Calculated properties

CdZn3GeO6 (R3m) / SevenNet-0+D3(BJ) (machine-learned potential) (remark: doubtful: the cell is unstable against strain in DFT) / elastic constant C11 128.6 GPa / elastic constant C12 162.8 GPa / elastic constant C13 111.6 GPa / elastic constant C33 256.7 GPa / elastic constant C44 24.99 GPa
InRh2Ti (P4/mmm) / HSEsol (remark: doubtful: the cell is unstable against strain in DFT) / elastic constant C11 223.8 GPa / elastic constant C12 253.9 GPa / elastic constant C13 156.5 GPa / elastic constant C33 291.8 GPa / elastic constant C44 80.28 GPa
La3LuAu4O4 (I4mm) / GGA-PBEsol / elastic constant C11 157.7 GPa / elastic constant C12 42.07 GPa / elastic constant C13 60.96 GPa / elastic constant C33 126.1 GPa / elastic constant C44 -4.13 GPa
ZrW2B2 (I4/mmm) / SevenNet-0 (machine-learned potential) (remark: doubtful: the cell is unstable against strain in DFT) / elastic constant C11 262.2 GPa / elastic constant C12 301.6 GPa / elastic constant C13 213.3 GPa / elastic constant C33 353.1 GPa / elastic constant C44 47.99 GPa